Formula & Method & Remark & Binding energy (at its deepest site, against the free atom, positive if bound) [eV] & Energy relative to the free atom (at the transition state for passing through) [eV] & Energy relative to an adatom on the pristine sheet (at its deepest site) [eV] & Energy relative to an adatom on the pristine sheet (at the transition state for passing through) [eV] \\
\hline
one Mo atom on free-standing monolayer 1H-MoS2 with three empty S columns about one ring & rev-vdW-DF2 on r2SCAN+rVV10 geometries & the same calculation in r2SCAN+rVV10 missed its lab check & 6.38 & -4.60 & -4.67 & -2.89 \\